Simulation summary

compound & symmetry & system & theory & remark & Q (V_Ru mechanism, equilibrium, Ru-rich, from the most stable site) [eV] & equilibrium activation energy Q for diffusion via Ru vacancies in the Si-rich limit, measured from its lowest-energy site [eV] \\
\hline
RuSi & Pm-3m & dissolved V, rich limits set by the pure elements or spontaneous vacancies, ignoring other compounds & RPBE on r2SCAN geometries & the same calculation in r2SCAN missed its lab check; the lone guest isn't fully relaxed; this route is in doubt & 4.40 & 3.72 \\